Computed values

| Formula | Symmetry | Case | Functional | Result |
|---|---|---|---|---|
| tetragonal Al1 Ni5 Se2 | I4/mmm | sheet, 3-layer-thick film | r2SCAN+D3(BJ) | electron work function 4.91 eV |
| lautite (CuAsS) | Pnma | Br substituting for S, 1 in 8 | LDA | energy of substitution 0.68 eV |
| monoclinic Cu1 S8 W2 Zn1 | C2 | - | r2SCAN+rVV10 | E_f -0.43 eV atom⁻¹ |
| tetragonal Mo1 Nb2 | I4/mmm | (001) facet, film 19.4 angstroms in thickness | r²SCAN | theoretical energy band gap 0.00 eV |